First-principles data

Formula	Symmetry	System	Method	CBM deformation potential E_def [eV]
gold indium tin telluride AuInSnTe4	I-4	temperature: 900, bands: hse06, carriers: electrons, doping: 19	strained cells' levels (r2SCAN, without spin-orbit coupling)	3.4
barium bismuth telluride Ba4Bi2Te	I-42d	temperature: 600, bands: hse06, carriers: electrons, doping: 19	strained cells' levels (r2SCAN, without spin-orbit coupling)	2.6